First-principles data

Crystal	System	Functional	Remark	Result
amorphous Ga2O3	H atom (neighbours Ga at 1.65 Å (which has 4 O), Ga at 1.70 Å (4 O); nearest O at 2.35 and 2.46 Å) at an O vacancy holding one H (charge 0; as H on metal; the missing O was bonded to 3 Ga; nearest metals Ga at 1.7 Å, Ga at 1.8 Å, Ga at 2.4 Å, Ga at 3.0 Å and Ga at 3.2 Å)	HSE06 on r²SCAN geometries	a learned potential made the glass; this form is never the stable one in HSE06	local s spin magnetization inside the PAW sphere 0.000 electrons
non-crystalline Ga-Zn oxide of metal composition Ga:Zn = 1:1	Zn atom (neighbours O at 1.93, 2.10 and 2.11 Å; H at 1.58 Å; nearest metal Ga at 2.84 Å; 1.58 Å from the defect) at an O vacancy holding one H (charge 0; as H on metal; the missing O was bonded to 1 Ga and 2 Zn; nearest metals Zn at 1.5 Å, Zn at 2.1 Å, Ga at 2.7 Å, Ga at 3.0 Å and Ga at 3.4 Å)	HSE06 on r²SCAN geometries	a learned potential made the glass; this form is never the stable one in HSE06	local s spin magnetization inside the PAW sphere 0.001 electrons; p contribution to the atom's net spin in its projector augmented-wave (PAW) sphere 0.001 electrons; d-projected spin population within the atomic PAW sphere 0.000 electrons
amorphous InGaZnO4 of low density (5.53 g/cm³)	In atom (neighbours O at 2.05, 2.11 and 2.18 Å; nearest metal Zn at 3.30 Å; 2.51 Å from the defect) with the most spin in its sphere at an O vacancy holding one H (charge 0; as H on metal; the missing O was bonded to 3 In and 1 Ga; nearest metals Ga at 1.9 Å, In at 2.3 Å, In at 2.5 Å, In at 2.8 Å and In at 2.9 Å)	LAK on r²SCAN geometries	a learned potential made the glass; this form is never the stable one in HSE06	local s spin magnetization inside the PAW sphere 0.183 electrons; p contribution to the atom's net spin in its projector augmented-wave (PAW) sphere 0.112 electrons; d-projected spin population within the atomic PAW sphere -0.011 electrons
amorphous In-Ga-Zn oxide (In:Ga:Zn = 5:1:6)	O atom (neighbours Ga at 1.94 Å (which has 4 O), Zn at 1.99 Å (4 O), Zn at 2.00 Å (4 O), Zn at 2.10 Å (4 O); 2.54 Å from the defect) at interstitial H (charge 0; as H on metal; nearest metals Ga at 1.8 Å, Zn at 2.6 Å, Zn at 2.7 Å, Ga at 2.7 Å and In at 3.1 Å)	LAK on r²SCAN geometries	a learned potential made the glass; this form is never the stable one in HSE06	local s spin magnetization inside the PAW sphere 0.004 electrons; p contribution to the atom's net spin in its projector augmented-wave (PAW) sphere 0.060 electrons
amorphous In-Ga-Zn oxide (In:Ga:Zn = 1:3:6)	Ga atom (neighbours O at 1.83, 1.84 and 1.88 Å; nearest metal Ga at 2.78 Å; 1.69 Å from the defect) with the most spin in its sphere at an O vacancy (charge +1; the missing O was bonded to 2 Ga and 1 Zn; nearest metals Ga at 1.7 Å, Ga at 1.8 Å, Zn at 2.6 Å, Zn at 3.2 Å and Ga at 3.3 Å)	DFT-r2SCAN	a learned potential made the glass; this form is never the stable one in HSE06	local s spin magnetization inside the PAW sphere 0.043 electrons; p contribution to the atom's net spin in its projector augmented-wave (PAW) sphere 0.081 electrons; d-projected spin population within the atomic PAW sphere 0.014 electrons
non-crystalline In-Ga oxide of metal composition In:Ga = 1:5	In atom (neighbours O at 2.06, 2.08, 2.11 and 2.39 Å; nearest metal Ga at 2.97 Å; 5.2 Å from the defect) at an O vacancy holding one H (charge 0; as H on metal; the missing O was bonded to 3 Ga; nearest metals Ga at 1.8 Å, Ga at 1.8 Å, Ga at 2.4 Å, Ga at 3.4 Å and Ga at 3.5 Å)	HSE06 on r²SCAN geometries	a learned potential made the glass; this form is never the stable one in HSE06	local s spin magnetization inside the PAW sphere 0.066 electrons; p contribution to the atom's net spin in its projector augmented-wave (PAW) sphere 0.054 electrons; d-projected spin population within the atomic PAW sphere 0.012 electrons
amorphous In-Ga-Zn oxide (In:Ga:Zn = 2:1:3)	Zn atom (neighbours O at 1.95, 1.98, 2.01 and 2.06 Å; H at 1.88 Å; nearest metal Zn at 2.87 Å; 1.88 Å from the defect) at interstitial H (charge 0; as H on metal; nearest metals Zn at 1.8 Å, Zn at 1.9 Å, Zn at 2.6 Å, Ga at 2.6 Å and Zn at 3.0 Å)	LAK on r²SCAN geometries	a learned potential made the glass; the structure isn't a minimum in HSE06; this form is never the stable one in HSE06	local s spin magnetization inside the PAW sphere -0.008 electrons; p contribution to the atom's net spin in its projector augmented-wave (PAW) sphere 0.002 electrons; d-projected spin population within the atomic PAW sphere 0.044 electrons
amorphous indium gallium zinc oxide with an atomic ratio of In:Ga:Zn = 1:1:2	In atom (neighbours O at 2.07, 2.16, 2.17, 2.26 and 2.26 Å; nearest metal Ga at 2.91 Å; 3.69 Å from the defect) at an O vacancy holding one H (charge 0; as H on metal; the missing O was bonded to 1 In and 2 Zn; nearest metals Zn at 1.8 Å, Zn at 2.2 Å, Zn at 2.8 Å, In at 3.0 Å and Zn at 3.3 Å)	DFT-r2SCAN	a learned potential made the glass; it may ionize in a larger cell; this form is never the stable one in HSE06	local s spin magnetization inside the PAW sphere 0.033 electrons; p contribution to the atom's net spin in its projector augmented-wave (PAW) sphere 0.025 electrons; d-projected spin population within the atomic PAW sphere 0.009 electrons
amorphous indium gallium zinc oxide with an atomic ratio of In:Ga:Zn = 1:1:4	In atom (neighbours O at 2.06, 2.08 and 2.08 Å; nearest metal Zn at 3.07 Å; 1.89 Å from the defect) with the most spin in its sphere at an O vacancy holding one H (charge 0; as H on metal; the missing O was bonded to 2 In and 2 Zn; nearest metals In at 1.9 Å, In at 2.2 Å, Zn at 2.3 Å, Zn at 2.5 Å and In at 3.5 Å)	DFT-r2SCAN	a learned potential made the glass; it may ionize in a larger cell; this form is never the stable one in HSE06	local s spin magnetization inside the PAW sphere 0.076 electrons; p contribution to the atom's net spin in its projector augmented-wave (PAW) sphere 0.068 electrons; d-projected spin population within the atomic PAW sphere 0.011 electrons
non-crystalline Ga-Zn oxide of metal composition Ga:Zn = 1:5	O atom (neighbours Zn at 1.91 Å (which has 4 O), Zn at 1.92 Å (5 O), Zn at 1.96 Å (4 O), Zn at 2.22 Å (5 O); 2.51 Å from the defect) at interstitial H (charge 0; as H on metal; nearest metals Zn at 1.8 Å, Zn at 1.8 Å, Zn at 2.7 Å, Zn at 2.9 Å and Zn at 2.9 Å)	LAK on r²SCAN geometries	a learned potential made the glass; this form is never the stable one in HSE06	local s spin magnetization inside the PAW sphere 0.002 electrons; p contribution to the atom's net spin in its projector augmented-wave (PAW) sphere 0.082 electrons
non-crystalline In-Zn oxide of metal composition In:Zn = 2:1	In atom (neighbours O at 2.04, 2.12, 2.18, 2.25, 2.26 and 2.60 Å; nearest metal In at 3.14 Å; 5.74 Å from the defect) at an O vacancy (charge +1; the missing O was bonded to 1 In and 3 Zn; nearest metals Zn at 1.9 Å, Zn at 2.4 Å, In at 2.4 Å, Zn at 2.5 Å and In at 3.3 Å)	HSE06 on r²SCAN geometries	a learned potential made the glass; this form is never the stable one in HSE06	local s spin magnetization inside the PAW sphere 0.002 electrons; p contribution to the atom's net spin in its projector augmented-wave (PAW) sphere 0.001 electrons; d-projected spin population within the atomic PAW sphere 0.001 electrons
non-crystalline Ga-Zn oxide of metal composition Ga:Zn = 2:1	Ga atom (neighbours O at 1.78, 1.82, 1.89 and 2.00 Å; nearest metal Ga at 2.75 Å; 2.42 Å from the defect) at an O vacancy (charge +1; the missing O was bonded to 2 Ga and 1 Zn; nearest metals Ga at 1.5 Å, Zn at 2.3 Å, Ga at 2.4 Å, Ga at 3.0 Å and Ga at 3.1 Å)	LAK on r²SCAN geometries	a learned potential made the glass; this form is never the stable one in HSE06	local s spin magnetization inside the PAW sphere 0.000 electrons; p contribution to the atom's net spin in its projector augmented-wave (PAW) sphere 0.007 electrons; d-projected spin population within the atomic PAW sphere 0.008 electrons
non-crystalline Ga-Zn oxide of metal composition Ga:Zn = 1:2	O atom (neighbours Ga at 1.85 Å (which has 3 O), Ga at 1.92 Å (4 O), Ga at 1.94 Å (4 O); 2.56 Å from the defect) at an O vacancy (charge +1; the missing O was bonded to 1 Ga and 2 Zn; nearest metals Zn at 1.6 Å, Ga at 1.8 Å, Zn at 2.4 Å, Ga at 3.2 Å and Zn at 3.4 Å)	DFT-r2SCAN	a learned potential made the glass; this form is never the stable one in HSE06	local s spin magnetization inside the PAW sphere 0.005 electrons; p contribution to the atom's net spin in its projector augmented-wave (PAW) sphere 0.052 electrons
non-crystalline In-Ga oxide of metal composition In:Ga = 2:1	O atom (neighbours Ga at 1.90 Å (which has 4 O), In at 2.09 Å (5 O), Ga at 2.15 Å (4 O), In at 2.48 Å (6 O); 2.28 Å from the defect) at an O vacancy (charge +1; the missing O was bonded to 2 In and 2 Ga; nearest metals Ga at 1.8 Å, Ga at 1.9 Å, In at 2.6 Å, In at 2.9 Å and Ga at 3.4 Å)	LAK on r²SCAN geometries	a learned potential made the glass; this form is never the stable one in HSE06	local s spin magnetization inside the PAW sphere 0.006 electrons; p contribution to the atom's net spin in its projector augmented-wave (PAW) sphere 0.062 electrons
amorphous In-Ga oxide (In:Ga = 1:1)	O atom (neighbours Ga at 1.85 Å (which has 4 O), Ga at 1.86 Å (3 O), In at 2.16 Å (5 O); 2.89 Å from the defect) at an O vacancy (charge +1; the missing O was bonded to 3 Ga; nearest metals Ga at 2.0 Å, Ga at 2.0 Å, Ga at 2.4 Å, In at 3.4 Å and Ga at 3.7 Å)	HSE06 on r²SCAN geometries	a learned potential made the glass; it may ionize in a larger cell; this form is never the stable one in HSE06	local s spin magnetization inside the PAW sphere 0.011 electrons; p contribution to the atom's net spin in its projector augmented-wave (PAW) sphere 0.038 electrons
amorphous indium gallium zinc oxide with an atomic ratio of In:Ga:Zn = 4:1:1	H atom (neighbours Zn at 1.74 Å (which has 4 O), In at 2.08 Å (5 O), In at 2.09 Å (5 O); nearest O at 2.58 and 2.72 Å) at an O vacancy holding one H (charge 0; as H on metal; the missing O was bonded to 3 In and 1 Zn; nearest metals Zn at 1.6 Å, In at 2.1 Å, In at 2.2 Å, In at 3.6 Å and In at 3.6 Å)	HSE06 on r²SCAN geometries	a learned potential made the glass; this form is never the stable one in HSE06	local s spin magnetization inside the PAW sphere 0.002 electrons
amorphous indium gallium zinc oxide with an atomic ratio of In:Ga:Zn = 1:3:2	O atom (neighbours Zn at 1.94 Å (which has 4 O), In at 2.07 Å (5 O), Zn at 2.07 Å (5 O), In at 2.12 Å (5 O); 2.98 Å from the defect) at an O vacancy (charge +1; the missing O was bonded to 1 In and 2 Zn; nearest metals In at 2.0 Å, Zn at 2.0 Å, Zn at 2.5 Å, In at 3.4 Å and In at 3.4 Å)	DFT-r2SCAN	a learned potential made the glass; this form is never the stable one in HSE06	local s spin magnetization inside the PAW sphere 0.006 electrons; p contribution to the atom's net spin in its projector augmented-wave (PAW) sphere 0.052 electrons
amorphous indium gallium zinc oxide with an atomic ratio of In:Ga:Zn = 1:4:1	O atom (neighbours Ga at 1.87 Å (which has 5 O), Ga at 1.93 Å (4 O), In at 2.15 Å (6 O); 2.85 Å from the defect) at an O vacancy (charge +1; the missing O was bonded to 1 In, 2 Ga and 1 Zn; nearest metals Ga at 1.8 Å, In at 2.3 Å, Zn at 2.7 Å, Ga at 2.8 Å and Zn at 3.2 Å)	LAK on r²SCAN geometries	a learned potential made the glass; this form is never the stable one in HSE06	local s spin magnetization inside the PAW sphere 0.008 electrons; p contribution to the atom's net spin in its projector augmented-wave (PAW) sphere 0.045 electrons
amorphous indium gallium zinc oxide with an atomic ratio of In:Ga:Zn = 4:2:3	Ga atom (neighbours O at 1.90, 1.91, 1.92, 1.95 and 2.12 Å; nearest metal In at 3.16 Å; 4.94 Å from the defect) at an O vacancy (charge +1; the missing O was bonded to 1 In, 1 Ga and 1 Zn; nearest metals Ga at 1.7 Å, Zn at 1.9 Å, In at 2.1 Å, In at 3.2 Å and Ga at 3.3 Å)	DFT-r2SCAN	a learned potential made the glass; this form is never the stable one in HSE06	local s spin magnetization inside the PAW sphere 0.002 electrons; p contribution to the atom's net spin in its projector augmented-wave (PAW) sphere 0.002 electrons; d-projected spin population within the atomic PAW sphere 0.001 electrons
amorphous In-Ga-Zn oxide (In:Ga:Zn = 5:1:3)	In atom (neighbours O at 2.11, 2.14, 2.15, 2.21 and 2.48 Å; nearest metal Zn at 3.04 Å; 2.09 Å from the defect) at an O vacancy (charge +1; the missing O was bonded to 3 In and 1 Zn; nearest metals Zn at 1.8 Å, In at 2.1 Å, In at 2.2 Å, In at 2.8 Å and Zn at 3.0 Å)	HSE06 on r²SCAN geometries	a learned potential made the glass; it may ionize in a larger cell; this form is never the stable one in HSE06	local s spin magnetization inside the PAW sphere 0.061 electrons; p contribution to the atom's net spin in its projector augmented-wave (PAW) sphere 0.031 electrons; d-projected spin population within the atomic PAW sphere 0.009 electrons
amorphous indium gallium zinc oxide with an atomic ratio of In:Ga:Zn = 3:2:1	Zn atom (neighbours O at 1.93, 1.96 and 2.05 Å; nearest metal Ga at 2.48 Å; 2.25 Å from the defect) at an O vacancy (charge +1; the missing O was bonded to 1 In, 1 Ga and 2 Zn; nearest metals Ga at 1.9 Å, Zn at 2.2 Å, Zn at 2.2 Å, In at 2.4 Å and In at 3.5 Å)	LAK on r²SCAN geometries	a learned potential made the glass; it may ionize in a larger cell; this form is never the stable one in HSE06	local s spin magnetization inside the PAW sphere 0.075 electrons; p contribution to the atom's net spin in its projector augmented-wave (PAW) sphere 0.075 electrons; d-projected spin population within the atomic PAW sphere 0.007 electrons
non-crystalline Ga-Zn oxide of metal composition Ga:Zn = 5:1	Ga atom (neighbours O at 1.85, 1.87, 1.87 and 1.91 Å; H at 2.02 Å; nearest metal Ga at 3.07 Å; 2.02 Å from the defect) at interstitial H (charge 0; as H on metal; nearest metals Ga at 2.0 Å, Ga at 2.4 Å, Ga at 2.9 Å, Ga at 3.0 Å and Ga at 3.0 Å)	HSE06 on r²SCAN geometries	a learned potential made the glass; this form is never the stable one in HSE06	local s spin magnetization inside the PAW sphere -0.003 electrons; p contribution to the atom's net spin in its projector augmented-wave (PAW) sphere 0.006 electrons; d-projected spin population within the atomic PAW sphere 0.017 electrons
amorphous indium gallium zinc oxide with an atomic ratio of In:Ga:Zn = 2:3:1	Zn atom (neighbours O at 2.01, 2.03, 2.06 and 2.07 Å; H at 1.92 Å; nearest metal In at 3.19 Å; 1.92 Å from the defect) at an O vacancy holding one H (charge 0; as H on metal; the missing O was bonded to 1 In, 1 Ga and 1 Zn; nearest metals In at 1.9 Å, Zn at 2.1 Å, Ga at 2.3 Å, In at 3.3 Å and In at 3.4 Å)	HSE06 on r²SCAN geometries	a learned potential made the glass; it may ionize in a larger cell; this form is never the stable one in HSE06	local s spin magnetization inside the PAW sphere 0.005 electrons; p contribution to the atom's net spin in its projector augmented-wave (PAW) sphere 0.006 electrons; d-projected spin population within the atomic PAW sphere 0.007 electrons
non-crystalline In-Zn oxide of metal composition In:Zn = 1:1	In atom (neighbours O at 2.11, 2.13, 2.18, 2.22, 2.25 and 2.33 Å; nearest metal Zn at 2.98 Å; 5.38 Å from the defect) at an O vacancy (charge +1; the missing O was bonded to 1 In and 2 Zn; nearest metals Zn at 1.7 Å, Zn at 1.9 Å, In at 2.4 Å, In at 3.4 Å and Zn at 3.6 Å)	HSE06 on r²SCAN geometries	a learned potential made the glass; it may ionize in a larger cell; this form is never the stable one in HSE06	local s spin magnetization inside the PAW sphere 0.003 electrons; p contribution to the atom's net spin in its projector augmented-wave (PAW) sphere 0.002 electrons; d-projected spin population within the atomic PAW sphere 0.001 electrons